Calculated properties

Q: What does transition-state theory on rev-vdW-DF2//r2SCAN+rVV10 give for the reaction MoOF5* + H2 → MoHF5(OH)* on amorphous Al2O3 with 7.2 OH per nm², carrying the product of MoF6 → MoF5* + F* (with one of the surface's O pulled off it and onto the Mo in the product's settled form, so that the unit has no bond to the surface) (1.11 nm² cell, gas at 10 Pa) (remark: not checked against measurements; one patch of a glass that a learned potential made; the precursor's own reaction is doubtful; the slab has a lower form; with estimated vibrations)?
A: The base-10 logarithm of the unimolecular rate constant from the adsorbed state in s⁻¹ at 250 °C is -10.7.

Task: estimate the transition-state theory on optB88-vdW//r2SCAN+rVV10 result for the reaction O-H* + HfCp2Cl2 → O-Hf(C5H5)Cl2* + CpH (HfCp2Cl2 = dichlorobis(cyclopentadienyl)hafnium) at a full inhibitor layer of acetic acid (bound by AcOH + OH* → C2H3O2* + H2O; 3.4 per nm²), less one molecule per cell, on amorphous SiO$_2$ with 4.1 OH/nm² (lateral cell area 1.45 nm², under 10 Pa of gas) (remark: not checked against measurements; one patch of a glass that a learned potential made; the slab has a lower form; with estimated vibrations).
Answer: base-10 logarithm of the unimolecular rate constant from the adsorbed state in s⁻¹ at 250 °C -4.5

Task: estimate the transition-state theory on HSE06-D3(BJ)//r2SCAN+rVV10 result for the reaction [C6H5S]* + HfCp(NMe2)3 → NMe2* + [C6H5S]Hf(C5H5)(NMe2)2 (HfCp(NMe2)3 = (cyclopentadienyl)tris(dimethylamido)hafnium) at a full inhibitor layer of benzenethiol (bound by PhSH + NH2* → C6H5S* + NH3; 3.4 per nm²), less one molecule per cell, on NH$_2$/NH-terminated amorphous Si$_3$N$_4$ (4.3 NH$_2$/nm², 4.3 NH/nm²) (lateral cell area 1.16 nm², under 10 Pa of gas) (remark: not checked against measurements; from a constrained structure, not a true saddle; its edge-sharing tetrahedra may be unusually reactive; one patch of a glass that a learned potential made; the slab has a lower form; with estimated vibrations).
Answer: base-10 logarithm of the unimolecular rate constant from the adsorbed state in s⁻¹ at 250 °C -29.7

Task: estimate the transition-state theory on optB88-vdW//r2SCAN+rVV10 result for the reaction O-H* + Ru(tmm)(CO)3 → O-Ru(CO)3(tmm·H)* (Ru(tmm)(CO)3 = tricarbonyl(trimethylenemethane)ruthenium) at a full inhibitor layer of (dimethylamino)trimethylsilane (bound by SiMe3(NMe2) + H* → SiC3H9* + C2H7N; 2.5 per nm²), less one molecule per cell, on amorphous HfO$_2$ with 6.7 OH/nm² (lateral cell area 1.19 nm², under 10 Pa of gas) (remark: not checked against measurements; one patch of a glass that a learned potential made; with estimated vibrations).
Answer: base-10 logarithm of the unimolecular rate constant from the adsorbed state in s⁻¹ at 250 °C -5.6